According to r2SCAN, infinite-layer LaNiO2 has an energy required to separate the solid into free neutral atoms of 6.01 eV per atom.